First-principles data

According to r²SCAN, a near-interface V_Si at SiO2/4H-SiC(11-20) (interface 2, site 0.7 Å inside 4H-SiC, with 3 C and 1 O nearest neighbours bonded) (remark: one site in one model; the defect moves or rebonds away from this site; includes a wider rearrangement of the stack; its rebonding leaves an atom further out short of a bond; the same calculation in HSE06 missed its lab check) has a thermodynamic transition level ε(+1/-1) relative to the 4H-SiC valence band maximum of 1.74 eV and a thermodynamic transition level ε(-1/-2) relative to the 4H-SiC valence band maximum of 2.28 eV.